Calculated properties

Q: What does r2SCAN+D3(BJ) give for Hf3SSe5 (Cm)?
A: The volume per atom is 25 Å3/atom.

Q: What does r²SCAN give for a neutral Eu vacancy in EuY2Se4 (I-42d) (28-atom cell)?
A: The net spin magnetization integrated over the cell is 19 μB and the maximum local spin moment is 6.571 μB.

Task: estimate the PBEsol result for ordered Ge0.875Si0.125 (R3m).
Answer: lattice parameter a 3.987 Å and c lattice constant 39.02 Å

Task: estimate the PBEsol result for the (11-20) surface of Ni2AsI (P-6m2) (5.6 Å film).
Answer: electron work function 4.8 eV